Computed values

Crystal; Case; Method; Result
the second transition state in the aqueous cleavage of the Zr-O bond of Zr(OH)3-OZr(OH)3 (a cluster model of ZrO2) by HF2⁻ with NH4⁺; "3 further explicit waters, etchant at 1 mol/L, its parts already together, a path on which the metal first binds the new group; at this point: Zr-F forms and Zr-O breaks"; ωB97M-V/SMD//B3LYP-D4; "WBI of the Zr–O bond to the leaving group 0.99; q_IAO(central Zr) 1.72 e; IAO charge on the leaving O -0.82 e; Zr-F Wiberg bond order (forming bond) 0.11"
TS1 (aqueous Zr–O cleavage by HF₂⁻, Zr(OH)F₂-OZr(OH)₃ cluster model of ZrO₂); "3 further explicit waters, etchant at 1 mol/L, a path on which the metal first binds the new group; at this point: Zr-F forms and H transfer"; ωB97M-V/SMD//B3LYP-D4; "WBI of the Zr–O bond to the leaving group 0.46; q_IAO(central Zr) 1.85 e; IAO charge on the leaving O -0.83 e; Zr-F Wiberg bond order (forming bond) 0.05"
transition state 2 for aqueous-phase rupture of the Zr–O bond by HF plus H₃O⁺ in a Zr(OH)F₂-OZr(OH)₃ cluster representing ZrO₂; "3 further explicit waters, etchant at 1 mol/L, its parts already together, a path on which the metal first binds the new group; at this point: 2 H transfers"; ωB97M-V/SMD//B3LYP-D4; "WBI of the Zr–O bond to the leaving group 0.58; q_IAO(central Zr) 1.85 e; IAO charge on the leaving O -0.84 e"